{"compound": "Ag on Ta's site in amorphous Ta50N32O18", "system": "mean over sites", "method": "PBEsol on r²SCAN geometries", "remark": "not checked against measurements; a learned potential made the glass; some hops differ from the host atom's; only 2 sites gave a value; sites were chosen for an easy hop of the host's atom", "binding energy to a neighboring Ta vacancy (positive = attractive) [eV]": -0.04}
{"compound": "K on Ta's site in amorphous TaB2", "system": "mean over sites", "method": "PBEsol on r²SCAN geometries", "remark": "not checked against measurements; a learned potential made the glass; some hops differ from the host atom's; only 2 sites gave a value; sites were chosen for an easy hop of the host's atom", "binding energy to a neighboring Ta vacancy (positive = attractive) [eV]": 0.40, "ΔQ relative to Ta self-diffusion (ΔEm − Eb, vacancy mechanism, Eb > 0 for attraction) [eV]": -1.83}
{"compound": "Ta-site Nb in amorphous Ru₃₇Ta₃₇N₂₆", "system": "mean over sites", "method": "PBEsol on r²SCAN geometries", "remark": "not checked against measurements; a learned potential made the glass; only 2 sites gave a value; sites were chosen for an easy hop of the host's atom", "binding energy to a neighboring Ta vacancy (positive = attractive) [eV]": -0.06, "activation barrier for a jump into an adjacent vacant Ta site [eV]": 1.51, "ΔQ relative to Ta self-diffusion (ΔEm − Eb, vacancy mechanism, Eb > 0 for attraction) [eV]": 0.01}
{"compound": "Ta-site Au in amorphous Ta₄₀W₃₅Si₂₅", "system": "mean over sites", "method": "DFT (r2SCAN)", "remark": "not checked against measurements; a learned potential made the glass; only 1 site gave a value; sites were chosen for an easy hop of the host's atom", "binding energy to a neighboring Ta vacancy (positive = attractive) [eV]": 0.20, "activation barrier for a jump into an adjacent vacant Ta site [eV]": 0.49, "ΔQ relative to Ta self-diffusion (ΔEm − Eb, vacancy mechanism, Eb > 0 for attraction) [eV]": -0.19}
{"compound": "Ta-site In in amorphous TaC", "system": "mean over sites", "method": "RPBE on r²SCAN geometries", "remark": "not checked against measurements; a learned potential made the glass; some hops differ from the host atom's; sites were chosen for an easy hop of the host's atom", "binding energy to a neighboring Ta vacancy (positive = attractive) [eV]": 0.69}
{"compound": "Ir on Ta's site in amorphous TaC", "system": "mean over sites", "method": "RPBE on r²SCAN geometries", "remark": "not checked against measurements; a learned potential made the glass; some hops don't start from their lowest state; some hops differ from the host atom's; only 2 sites gave a value; sites were chosen for an easy hop of the host's atom", "binding energy to a neighboring Ta vacancy (positive = attractive) [eV]": -0.24, "ΔQ relative to Ta self-diffusion (ΔEm − Eb, vacancy mechanism, Eb > 0 for attraction) [eV]": -0.66}